Calculated properties

Compound; Symmetry; Case; Method; Remark; Result
amorphous Y2O3; -; one Ar atom, at one cell's lowest site, centred 1.84 Å from the nearest atom of the undisturbed glass, closest contact Ar to O 2.61 Å; PBE0-D3(BJ) on r2SCAN+rVV10 geometries; "not checked against measurements; a learned potential made the glass; bonds of the glass change"; solution energy (from the free gas, negative if bound) 0.96 eV
HfO2 (hafnium dioxide); Pca21, orthorhombic; C at the O position, O site type: 4 × Hf at mean 2.18 Å, spin polarization 0 μB at q = +4 and 1 μB at q = +3, metastable minimum used for q = +3; r²SCAN; "it has rearranged away from the named sites; such values missed their lab check"; "relaxation energy (charge +4, from the geometry of charge +3) 1.31 eV; Huang Rhys factor (charge +4, from the geometry of charge +3) 64; effective phonon energy (charge +4, along the +4/+3 configuration coordinate) 17 meV; effective phonon energy (charge +3, along the +4/+3 configuration coordinate) 17 meV; emission width at 0 K (hole capture at charge +3) 0.46 eV"
bare Mo(110); -; band of the symmetric C-H stretch of CH3 bonded to three Mo (one mode per cell) at the reacting site before the step Me* → CH2* + H* (earlier: Me is adsorbed alone), 1.1 nm² cell; rev-vdW-DF2; such values missed their lab check in r2SCAN+rVV10; harmonic wavenumber 2652 cm-1
In-Ga-Zn oxide (amorphous, 2:1:2 metal atomic ratio); -; "O atom (bonded to 1 Ga and 2 Zn; 2.76 Å from the defect) at an O vacancy (charge +2; the missing O was bonded to 2 In and 1 Zn; nearest metals In at 1.7 Å, In at 2.4 Å, Zn at 2.8 Å, Ga at 3.1 Å and Zn at 3.5 Å)"; r²SCAN; "not checked against measurements; a learned potential made the glass; without the cell's charged background, about 0.2 eV higher per unit of positive charge; with the core hole its sign may differ"; "initial-state O 1s binding-energy shift (relative to its element's mean in the defect-free film) 0.04 eV; initial-state O 1s binding-energy shift (relative to the same atom without the defect) 0.44 eV"
H interstitial near the o-Hf0.5Zr0.5O2(100)/a-SiO2 interface; -; site in a-SiO2 at 1.8 Å from interface no. 1, bound to 1 O in the +1 state and to 1 Si in the -1 state; HSE06; "one site in one model; the H stays a proton, with its electrons on the stack's own atoms; its depth differs with its charge; this method missed its lab check"; effective correlation energy U (charge 0) -2.84 eV
interstitial H near the interface of HfO2/SiO2 on Si(001) (model 2); -; 0.6 Å into the Si from interface 4, the lower (001) face of Si against SiO2, bonded to 1 O at charge +1, bonded to 1 Hf + 1 Si at charge -1; HSE06; "one site in one model; its depth differs with its charge; this method missed its lab check"; effective correlation energy U (charge 0) -1.61 eV
TiI4/H-covered γ-TiAl(110) (Al-terminated, 8.8 H/nm²); -; lateral cell area: 1.37 nm²; RPBE//rev-vdW-DF2; the same calculation in rev-vdW-DF2 missed its lab check on clean surfaces; adsorption energy (negative if bound) -1.54 eV
(111) face of bare palladium; -; ordered monolayer of the carboxylic acid C19H38O2 (R-COOH → RCOO* + ½ H2, R = octadecyl), packing density 5.09 molecules/nm², 1 per supercell; optB88-vdW on rev-vdW-DF2 geometries; "not checked against measurements; r2SCAN+rVV10's magnetism here may be an artefact"; reaction energy per molecule (from the uncoated surface and the gas, negative if favourable) -2.35 eV
NbAl3; I4/mmm; S migration by the interstitial mechanism, in the fastest direction, nearly isotropic; RPBE + harmonic transition-state theory on rescaled r2SCAN geometries and vibrations; "not checked against measurements; most of the impurity would be trapped at vacancies, so a measured diffusivity would be lower; reaching this path from the most stable site may cost more"; "log10 of the diffusivity in m²/s (100 °C) -20.4; log10 of the diffusivity in m²/s (400 °C) -13.9; log10 of the diffusivity in m²/s (800 °C) -10.8; activation energy of diffusion (Arrhenius slope at 400 °C) 1.10 eV; log10 of the diffusion prefactor D0 in m²/s (400 °C) -5.7"
reaction Ni(tmeda)Cl2* → Ni(CH3N(CH2)CH2CH2N(CH3)CH3)Cl2* + H* on Ni/Si-terminated NiSi(111) precovered with 2.6 H per nm²; -; 1.54 nm² cell, tmeda: tetramethylethylenediamine; optB88-vdW//rev-vdW-DF2; "the same calculation in rev-vdW-DF2 missed its lab check on clean surfaces' barriers; only an estimate, as no saddle converged; it binds differently on the clean surface"; energy of the transition state less that on the clean surface, both relative to the gas 1.05 eV
amorphous Al2O3 bearing OH, reconstructed and then loaded with 3.6 HF per square nanometre; -; recoil ejection of AlF from the surface, outward-normal kick to the whole AlF group incl. shared ligands, 5 Al-O and 1 F-Al bonds to the surface, Al 3.63 Å below the highest atom, 1.11 nm² cell, 0 K; r²SCAN; a learned potential made the glass; mean Bader charge of the O bonded to it (before the kick) -1.63 e
polar orthorhombic (Pca21) HfO2 with Mg on 3.12% of the cation sites, compensating vacancies on 1.56% of the O sites and uncompensated vacancies on 1.56% of the O sites; -; stress-free, one quasi-random Hf31MgO62 cell; r2SCAN+rVV10; not checked against measurements; "lattice constant a 5.218 Å; lattice constant b 5.011 Å; lattice constant c 5.048 Å"
Zn-Zr co-doped h-BN-like AlN (8.33% Zn, 8.33% Zr of cation sites), constrained to be planar; -; epitaxially strained to the (0001) plane of the wurtzite phase at +2% biaxial strain, single Al40Zn4Zr4N48 SQS; HSE06 on r2SCAN+rVV10 geometries; not checked against measurements; "highest filled level relative to the wurtzite film's (aligned at the anions) 0.75 eV; lowest empty level relative to the wurtzite film's (aligned at the anions) 0.24 eV"
clean (111) surface of rhodium; -; "band of the Co-C stretch of C bonded to Co, O and three Rh (mixed with the skeletal bend at Rh bonded to C, O and 9 Rh; the lower in wavenumber of 2 such; one mode per cell) at the reacting site after the step CoCp(CO)2 → Co(C5H5)(CO)* + CO*, A_cell = 1.0 nm²"; r2SCAN+rVV10; "such values missed their lab check in r2SCAN+rVV10; the product may have lower forms"; "harmonic wavenumber 466 cm-1; harmonic wavenumber with D in place of H 465 cm-1"
Si0.5Ge0.5(100), with OH on each dimer's Si and H on its Ge, on alternate sides of the row; -; "band of the rock of CH3 bonded to N (the 2nd highest in wavenumber of 3 such; 3 modes per cell) at the reacting site after the step O-H* + Hf(NMe2)4 → O-Hf(NMe2)3* + HNMe2, 1.2 nm² cell"; PBEsol; "not checked against measurements; one random arrangement of the alloy; the product may have lower forms"; infrared intensity (per cell, field normal to the surface) 2.1 km/mol
In-Ga-Zn oxide (amorphous, 2:1:3 metal atomic ratio); -; "Ga atom (with a share of the trapped electrons; neighbours O at 1.84, 1.87 and 1.90 Å; nearest metal Zn at 2.45 Å; 2.87 Å from the defect) at an O vacancy holding one H (charge -1; as H on metal; the missing O was bonded to 2 In and 2 Zn; nearest metals In at 2.2 Å, In at 2.3 Å, Zn at 2.4 Å, Ga at 2.9 Å and Zn at 3.0 Å)"; r²SCAN; "not checked against measurements; a learned potential made the glass; it may ionize in a larger cell; metals trap two of the electrons, and in HSE06 such forms are almost never as stable as charge +1; without the cell's charged background, about 0.2 eV higher per unit of positive charge; with the core hole its sign may differ"; "initial-state Ga 1s binding-energy shift (relative to its element's mean in the defect-free film) -0.27 eV; initial-state Ga 1s binding-energy shift (relative to the same atom without the defect) -0.17 eV"
zinc-blende GaAs; F-43m; B on Ga's site next to a vacancy of Ga, charge 0, spin 3/2, about Cs symmetry, nucleus: Ga with 4 As at 2.44 to 2.49 Å, 2.49 Å from the atom with the most spin, mean of 2 alike; DD-PBE0 on HSE06 geometries; the ground state is unsure; net spin on the atom (in its Voronoi cell) 0.017 electrons
Ni (nickel); Fm-3m, cubic; free-standing [100] nanowire (d = 0.73 nm), 14-atom repeat unit; r2SCAN on rescaled PBEsol geometries; a lower magnetic state may have been missed; "largest atomic magnetic moment 0.94 μB; lowest atomic magnetic moment (negative if opposed to the largest) 0.68 μB; net sum of the atomic magnetic moments (per 14-atom cell) 11.51 μB"
the aqueous cleavage of the Al-O bond of Al(OH)2(H2O)-OSi(OH)3 (a cluster model of a silicate of Al) by HCl; -; 3 further explicit waters, etchant at 1 mol/L, its parts already together, a path on which the metal first binds the new group; DLPNO-CCSD(T)/CBS//B3LYP-D4 plus ωB97M-V/SMD solvation; "this method missed its lab check; includes the metal's uptake of water; the metal may hold too few waters; forms with a further bridge, which can be much lower, were left out"; Gibbs energy of the reactant complex relative to the separated reactants (25 °C) -46.2 kJ/mol
ZnInGaO4 (IGZO); R3m, rhombohedral; Ce at the Ga position, ordered approximant, net defect charge +1 e; r²SCAN; -; "on-site force constant of Ce (softest direction) 22.2 eV/Å²; on-site force constant of Ce (intermediate direction) 22.2 eV/Å²; on-site force constant of Ce (stiffest direction) 23.5 eV/Å²"
diffusion of Mg along the Mo(110)–TiN(111) coincidence boundary, TiN being Ti-terminated; -; 14:13 coincidence cell, rotation angle 0.8°, TiN strained by 0.2% and -2.7%; r²SCAN; "this method missed its lab check; an idealized interface"; segregation energy from its most stable site in bulk Mo (negative if bound) -0.04 eV
bilayer of BiTeCl (Cl-Bi-Te from the bottom) on BiTeCl (Te-Bi-Cl from the bottom) sliding from AbC AbC to AbC BcA stacking; -; stacking listed bottom to top, anions in uppercase; LDA; not checked against measurements; "lattice constant (fixed at the lone layer's) 4.183 Å; sliding barrier (out of AbC BcA stacking) 31.81 meV per unit cell; sliding barrier per area (out of AbC BcA stacking) 2.099 meV/Å²; sliding barrier (out of AbC AbC stacking) 16.91 meV per unit cell; peak interlayer shear stress (out of AbC BcA stacking) 427 MPa"
Cu (copper); Fm-3m, cubic; germanium as a solute on the (111) face, unreconstructed vicinal (557), step type: A (close-packed, square microfacet), terrace width: 12.4 Å, coverage: 1 Ge/7.6 Å of step; r2SCAN+rVV10 on rescaled PBEsol geometries; "this method missed its lab check; sensitive to the k-mesh"; "binding energy to the step (from its best terrace site to its best step site, positive if it gathers at steps) 0.14 eV; change in the step energy per length (on moving the Ge from the terrace to the step) -19 meV/Å; log10 of the ratio of its best step site's occupancy to its best terrace site's (dilute Boltzmann estimate at 25 °C) 2.4; log10 of the ratio of its best step site's occupancy to its best terrace site's (dilute Boltzmann estimate at 200 °C) 1.5; log10 of the ratio of its best step site's occupancy to its best terrace site's (dilute Boltzmann estimate at 400 °C) 1.1"
Al(CH3)2F + HF → Al(CH3)F2 + CH4 (gas-phase protonolysis); -; -; ωB97X-D3(BJ); -; "reaction entropy at 298 K and 1 bar -18.3 J/(mol K); zero-point contribution to the reaction enthalpy 7.6 kJ/mol"